DFT results

r2SCAN+rVV10 on r2SCAN geometries gives one impact of a neutral 75 eV Ar atom on bare Ru(0001) surface (at normal incidence, aiming point 0.1 Å from the highest Ru atom, line of incidence 0.10 Å from surface Ru and 1.48 Å from Ru at a depth of 2.0 Å, substrate at 0 K, when the force on the projectile peaks) (remark: not checked against measurements; one trajectory, not a mean) a system potential energy measured from that of the unperturbed target and the free projectile of 55.07 eV. RPBE on r2SCAN geometries gives one impact of a neutral 50 eV Ar atom on reconstructed β-Si₃N₄(0001) without any termination (incident at 75° from the normal, on a line that passes 0.98 Å from N at the top and 1.38 Å from Si 0.6 Å below the top, slab at 0 K, at the moment of the greatest force on the projectile) (remark: not checked against measurements; one trajectory, not a mean) a system potential energy measured from that of the unperturbed target and the free projectile of 8.93 eV. DFT-r2SCAN predicts that one impact of a neutral 50 eV Ar atom on Br-terminated Si(100)-(2×1) (one Br per dimer atom) (incident at 75° from the normal, on a line that passes 1.18 Å from Br 2.1 Å above the top and 0.66 Å from Br 2.1 Å above the top, slab at 0 K, at the moment of the greatest force on the projectile) (remark: not checked against measurements; one trajectory, not a mean) has a system potential energy measured from that of the unperturbed target and the free projectile of 8.23 eV. DFT-r2SCAN predicts that one impact of a neutral 25 eV H atom on rearranged form of amorphous Al2O3 with F (incident along the normal, on a line that passes 1.32 Å from F 0.7 Å above the top and 1.45 Å from Al 0.5 Å below the top, slab at 0 K, at the moment of the greatest force on the projectile) (remark: not checked against measurements; one trajectory, not a mean; a learned potential made the glass) has a system potential energy measured from that of the unperturbed target and the free projectile of 12.66 eV. r2SCAN+rVV10 on r2SCAN geometries gives one impact of a neutral 50 eV Ar atom on bare TiN(100) (incident at 75° from the normal, on a line that passes 1.63 Å from N at the top and 1.45 Å from Ti 0.2 Å below the top, slab at 0 K, at the moment of the greatest force on the projectile) (remark: not checked against measurements; one trajectory, not a mean) a system potential energy measured from that of the unperturbed target and the free projectile of 3.40 eV. PBEsol on r2SCAN geometries gives one impact of a neutral 50 eV Ar atom on Mo(110) covered by a half-monolayer O adlayer in threefold hollows, (2×1) periodicity (incident at 75° from the normal, on a line that passes 1.77 Å from O 1.1 Å above the top and 0.94 Å from O 1.1 Å above the top, slab at 0 K, at the moment of the greatest force on the projectile) (remark: not checked against measurements; one trajectory, not a mean) a system potential energy measured from that of the unperturbed target and the free projectile of 4.56 eV.